DFT results

single tungsten atom adsorbed on the Si-terminated (101) facet of C11b-structured WSi2, ideal surface with the energetically preferred termination; PBEsol + transition-state theory with r2SCAN vibrations (remark: the same calculation in r2SCAN missed its lab check on pure metals' adatoms; a lower path may exist; this ideal face wouldn't be stable in equilibrium; may not be converged with the cell's size); log10 of the surface mass-transport diffusivity δD in cm³/s at 100 °C (across [010], stoichiometric crystal): -64.9; log10 of the surface mass-transport diffusivity δD in cm³/s at 300 °C (across [010], stoichiometric crystal): -45.1; log10 of the surface mass-transport diffusivity δD in cm³/s at 400 °C (across [010], stoichiometric crystal): -39.7